Within DFT-LDA, SrCaBa2Zr4O12 (I4/mmm, no. 139) (remark: doubtful: it includes the strain energy of another functional's geometry) is found to have a formation energy referenced to the P4/mmm phases of SrBaZr2O6 and CaBaZr2O6 of 0.334 meV atom⁻¹.